According to DFT (r2SCAN), LaPdAuAl2 [No. 129] has a principal EFG component Vzz at the La site of 5.47 ×10²¹ V/m², a quadrupole asymmetry parameter for lanthanum of 0.00, a La NQCC (absolute value) of 27.2 MHz, a highest La NQR frequency of 5.84 MHz, a principal EFG component Vzz at the Pd site of 4.61 ×10²¹ V/m² and a quadrupole asymmetry parameter for palladium of 0.00.

At the r2SCAN+rVV10 level, CsTl2ScI6 [No. 146] shows a principal EFG component Vzz at the Cs site of 2.81 ×10²¹ V/m², a quadrupole asymmetry parameter for cesium of 0.00, a Cs NQCC (absolute value) of 0.233 MHz, a highest Cs NQR frequency of 0.050 MHz, a principal EFG component Vzz at the Sc site of -0.24 ×10²¹ V/m² and a quadrupole asymmetry parameter for scandium of 0.00.

At the DFT (r2SCAN) level, MgRh3Ga2 [No. 123] shows a principal EFG component Vzz at the Mg site of 0.44 ×10²¹ V/m², a quadrupole asymmetry parameter for magnesium of 0.00, a Mg NQCC (absolute value) of 2.11 MHz, a highest Mg NQR frequency of 0.633 MHz, a principal EFG component Vzz at the Ga site of -0.77 ×10²¹ V/m² and a quadrupole asymmetry parameter for gallium of 0.00.

At the DFT (r2SCAN) level, SrCaLa2Pt [No. 123] shows a principal EFG component Vzz at the Sr site of -0.76 ×10²¹ V/m², a quadrupole asymmetry parameter for strontium of 0.00, a Sr NQCC (absolute value) of 5.58 MHz, a highest Sr NQR frequency of 0.930 MHz, a principal EFG component Vzz at the Ca site of -6.20 ×10²¹ V/m² and a quadrupole asymmetry parameter for calcium of 0.00.

According to DFT (r2SCAN), Ca2(SO3)2·H2O [Pbcn] has a principal EFG component Vzz at the Ca site of 1.46 ×10²¹ V/m², a quadrupole asymmetry parameter for calcium of 0.57, a Ca NQCC (absolute value) of 1.44 MHz, a highest Ca NQR frequency of 0.298 MHz, a principal EFG component Vzz at the H site of 3.50 ×10²¹ V/m² and a quadrupole asymmetry parameter for hydrogen of 0.12.

According to DFT (r2SCAN), SrMgPd2Ge2 [No. 164] has a principal EFG component Vzz at the Ge site of 2.98 ×10²¹ V/m², a quadrupole asymmetry parameter for germanium of 0.00, a Ge NQCC (absolute value) of 14.1 MHz and a highest Ge NQR frequency of 2.35 MHz.

At the r2SCAN+rVV10 level, C10H22O2Sn [No. 2] shows a principal EFG component Vzz at the Sn site of -26.8 ×10²¹ V/m² and a quadrupole asymmetry parameter for tin of 0.19.

At the DFT (r2SCAN) level, BaCoGa2 [No. 63] shows a principal EFG component Vzz at the Ba site of 13.5 ×10²¹ V/m², a quadrupole asymmetry parameter for barium of 0.92, a Ba NQCC (absolute value) of 77.0 MHz, a highest Ba NQR frequency of 43.6 MHz, a principal EFG component Vzz at the Co site of 2.44 ×10²¹ V/m² and a quadrupole asymmetry parameter for cobalt of 0.69.

At the r2SCAN+rVV10 level, Cd(NH3)2F2 [No. 12] shows a principal EFG component Vzz at the Cd site of -16.0 ×10²¹ V/m², a quadrupole asymmetry parameter for cadmium of 0.42, a principal EFG component Vzz at the N site of -5.14 ×10²¹ V/m², a quadrupole asymmetry parameter for nitrogen of 0.23, a N NQCC (absolute value) of 2.54 MHz and a highest N NQR frequency of 2.05 MHz.

At the DFT (r2SCAN) level, Y2RuRh3Si4 [P-4m2] shows a principal EFG component Vzz at the Y site of -4.77 ×10²¹ V/m², a quadrupole asymmetry parameter for yttrium of 0.12, a principal EFG component Vzz at the Ru site of 1.79 ×10²¹ V/m², a quadrupole asymmetry parameter for ruthenium of 0.00, a Ru NQCC (absolute value) of 19.9 MHz and a highest Ru NQR frequency of 5.97 MHz.

According to DFT (r2SCAN), CaY2Au4In [No. 166] has a principal EFG component Vzz at the In site of 2.71 ×10²¹ V/m², a quadrupole asymmetry parameter for indium of 0.00, an In NQCC (absolute value) of 50.5 MHz and a highest In NQR frequency of 8.42 MHz.

According to r2SCAN+rVV10, K4ZrTe4 [No. 137] has a principal EFG component Vzz at the K site of 0.61 ×10²¹ V/m², a quadrupole asymmetry parameter for potassium of 0.98, a K NQCC (absolute value) of 0.894 MHz, a highest K NQR frequency of 0.514 MHz, a principal EFG component Vzz at the Zr site of 1.30 ×10²¹ V/m² and a quadrupole asymmetry parameter for zirconium of 0.00.

According to DFT (r2SCAN), Ra2SrOsO6 [I4/m] has a principal EFG component Vzz at the Ra site of -2.31 ×10²¹ V/m², a quadrupole asymmetry parameter for radium of 0.09, a principal EFG component Vzz at the Sr site of -0.58 ×10²¹ V/m², a quadrupole asymmetry parameter for strontium of 0.03, a Sr NQCC (absolute value) of 4.29 MHz and a highest Sr NQR frequency of 0.714 MHz.

At the DFT (r2SCAN) level, Sr2Pd2Pt [No. 15] shows a principal EFG component Vzz at the Sr site of 3.37 ×10²¹ V/m², a quadrupole asymmetry parameter for strontium of 0.70, a Sr NQCC (absolute value) of 24.9 MHz, a highest Sr NQR frequency of 3.98 MHz, a principal EFG component Vzz at the Pd site of 11.9 ×10²¹ V/m² and a quadrupole asymmetry parameter for palladium of 0.44.

At the r2SCAN+rVV10 level, Cu2GeTe4 [I-42m] shows a principal EFG component Vzz at the Cu site of -0.04 ×10²¹ V/m², a principal EFG component Vzz at the Ge site of 0.17 ×10²¹ V/m², a quadrupole asymmetry parameter for germanium of 0.00, a Ge NQCC (absolute value) of 0.802 MHz, a highest Ge NQR frequency of 0.134 MHz and a principal EFG component Vzz at the Te site of 37.8 ×10²¹ V/m².

At the r2SCAN+rVV10 level, C7H4FO5PZn2 [No. 14] shows a principal EFG component Vzz at the P site of -2.87 ×10²¹ V/m², a quadrupole asymmetry parameter for phosphorus of 0.77, a principal EFG component Vzz at the F site of -4.40 ×10²¹ V/m² and a quadrupole asymmetry parameter for fluorine of 0.60.

At the r2SCAN+rVV10 level, GaSI [No. 29] shows a principal EFG component Vzz at the Ga site of -4.23 ×10²¹ V/m², a quadrupole asymmetry parameter for gallium of 0.03, a Ga NQCC (absolute value) of 17.5 MHz, a highest Ga NQR frequency of 8.74 MHz, a principal EFG component Vzz at the S site of -10.3 ×10²¹ V/m² and a quadrupole asymmetry parameter for sulfur of 0.15.

At the DFT (r2SCAN) level, Zr2Ru5SnSi2 [P4/mbm] shows a principal EFG component Vzz at the Si site of -1.18 ×10²¹ V/m² and a quadrupole asymmetry parameter for silicon of 0.85.

According to r2SCAN+rVV10, RbKAgAs [P21/m] has a principal EFG component Vzz at the Rb site of -3.26 ×10²¹ V/m², a quadrupole asymmetry parameter for rubidium of 0.28, a Rb NQCC (absolute value) of 10.5 MHz, a highest Rb NQR frequency of 5.33 MHz, a principal EFG component Vzz at the K site of -0.97 ×10²¹ V/m² and a quadrupole asymmetry parameter for potassium of 0.61.

According to DFT (r2SCAN), UGeS [No. 129] has a principal EFG component Vzz at the Ge site of -21.3 ×10²¹ V/m², a quadrupole asymmetry parameter for germanium of 0.00, a Ge NQCC (absolute value) of 101 MHz, a highest Ge NQR frequency of 16.8 MHz, a principal EFG component Vzz at the S site of -0.93 ×10²¹ V/m² and a quadrupole asymmetry parameter for sulfur of 0.00.

According to DFT (r2SCAN), Mg3Cu2Ga9 [Immm] has a principal EFG component Vzz at the Cu site of 1.10 ×10²¹ V/m², a quadrupole asymmetry parameter for copper of 0.34, a Cu NQCC (absolute value) of 5.83 MHz and a highest Cu NQR frequency of 2.97 MHz.

According to DFT (r2SCAN), Ti6VGa [No. 38] has a principal EFG component Vzz at the V site of -2.46 ×10²¹ V/m², a quadrupole asymmetry parameter for vanadium of 0.50, a V NQCC (absolute value) of 3.10 MHz, a highest V NQR frequency of 0.647 MHz, a principal EFG component Vzz at the Ga site of -1.03 ×10²¹ V/m² and a quadrupole asymmetry parameter for gallium of 0.72.

According to DFT (r2SCAN), Cu2TeS [P-4m2] has a principal EFG component Vzz at the S site of 2.78 ×10²¹ V/m², a quadrupole asymmetry parameter for sulfur of 0.00, a S NQCC (absolute value) of 4.66 MHz and a highest S NQR frequency of 2.33 MHz.

According to r2SCAN+rVV10, C16H16NOP [P21] has a principal EFG component Vzz at the P site of -8.22 ×10²¹ V/m², a quadrupole asymmetry parameter for phosphorus of 0.79, a principal EFG component Vzz at the O site of 17.2 ×10²¹ V/m², a quadrupole asymmetry parameter for oxygen of 0.73, an O NQCC (absolute value) of 10.6 MHz and a highest O NQR frequency of 2.94 MHz.